First-principles data

With PW91, we obtain for Ti4AuZn [C2/m] a formation energy from the elements of -0.27 eV/atom.
With PBEsol, we obtain for InGaAl4N6 [Cm] a formation energy from the elements of -1.08 eV/atom.
Calculations on CoAsS [P2_13] with PBE (remark: doubtful: it includes the strain energy of another functional's geometry) yield a formation energy from the elements of -0.44 eV/atom.
Calculations on PbSi2Ge3 [Imm2] with SevenNet-0 (machine-learned potential) yield a formation energy from the elements of 0.12 eV/atom.
With vdW-DF-cx, we obtain for a sheet of BN [P-6m2] (1 layer) a formation energy from the elements of -1.28 eV/atom.
Calculations on HfZrTi2Si8 [Cm] with PET-MAD-S 1.6 (machine-learned potential) yield a formation energy from the elements of -0.57 eV/atom.
Calculations on ordered InP0.5As0.5 [R3m] with r2SCAN yield a formation energy from the elements of -0.37 eV/atom.
With PBEsol, we obtain for ordered CdS0.5Te0.5 [R3m] (remark: doubtful: it includes the strain energy of another functional's geometry) a formation energy from the elements of -0.45 eV/atom.
Calculations on Mg6S2Se3Te [Pm] with LAK (remark: doubtful: it includes the strain energy of another functional's geometry) yield a formation energy from the elements of -1.41 eV/atom.
Measurements on CdF2 (Fm-3m) find a formation enthalpy of -698.7 kJ/mol (298 K). Calculations on fluorite CdF2 [Fm-3m] with PBEsol yield a formation energy from the elements of -2.17 eV/atom.
When InP (F-43m) is measured, the formation enthalpy is -88.7 kJ/mol (298 K). With r2SCAN, we obtain for wurtzite InP [P6_3mc] a formation energy from the elements of -0.37 eV/atom.
With PET-MAD-S 1.6 (machine-learned potential), we obtain for Ta2NbC3 [Immm] a formation energy from the elements of -0.73 eV/atom.